Computed values

Within revPBE, W₃Ge₂Si₄ (space group Fmm2, No. 42) (+1.6% biaxial strain in the (010) plane) (remark: doubtful) is found to have a DOS within ~0.2 eV of EF of 0.143 states/eV per atom. rock-salt yttrium monosulfide was studied in PBEsol, where its DOS within ~0.2 eV of EF equals 0.443 states/eV per atom, its mean magnitude of the group velocity on the Fermi surface equals 8.954 10⁵ m/s and its Tm equals 2547 K. As measured, it has a melting point of 2040 °C. Within r2SCAN, lanthanum gadolinium vanadium oxide (LaGdV₂O₆) (space group P4/mmm, No. 123) (remark: not the ground state; doubtful) is found to have a DOS within ~0.2 eV of EF of 0.641 states/eV per atom and a spin polarization ratio near the Fermi energy of 33.80 %. Within RPBE, FeCoSeTe (space group Pmm2) (-1.5% biaxial strain in the (001) plane) is found to have a DOS within ~0.2 eV of EF of 0.592 states/eV per atom and a mean magnitude of the group velocity on the Fermi surface of 3.053 10⁵ m/s. Ti3NbSi2Ge2 (space group Pmmm) (at 16 GPa) was studied in r2SCAN, where its DOS within ~0.2 eV of EF equals 0.516 states/eV per atom. the Ti-W-Ru compound TiW₄Ru₅ (space group P4/mmm, No. 123) (+2.4% biaxial strain in the (001) plane) was studied in LDA, where its DOS within ~0.2 eV of EF equals 0.908 states/eV per atom. HfTiGe2Si2 (space group F222) was studied in PBE, where its DOS within ~0.2 eV of EF equals 0.360 states/eV per atom. TiNbN2 (space group R-3m) was studied in LDA, where its DOS within ~0.2 eV of EF equals 0.429 states/eV per atom and its mean magnitude of the group velocity on the Fermi surface equals 7.129 10⁵ m/s. L12 Pt₃Sn (space group Pm3̄m, No. 221) (-2.25% biaxial strain in the (110) plane, other dimensions held) was studied in PBEsol, where its DOS within ~0.2 eV of EF equals 0.289 states/eV per atom, its mean magnitude of the group velocity on the Fermi surface equals 3.247 10⁵ m/s, its ΔE vs. the undeformed cell equals 27.83 meV per atom and its avg. in-plane stress (+ = tension) equals -13.14 GPa. Within rev-vdW-DF2, the Ca-Mg-Tl compound Ca₆MgTl (space group R3̄m, No. 166) is found to have a DOS within ~0.2 eV of EF of 0.793 states/eV per atom. Within PBE, FeCoF₂Cl₂ (space group Cmmm, No. 65) is found to have a DOS within ~0.2 eV of EF of 0.590 states/eV per atom, a spin polarization ratio near the Fermi energy of 13.82 % and a maximum atom-resolved spin moment of 3.518 μB. LiPdIn2 (space group Fm-3m) was studied in LDA, where its DOS within ~0.2 eV of EF equals 0.251 states/eV per atom and its mean magnitude of the group velocity on the Fermi surface equals 10.66 10⁵ m/s.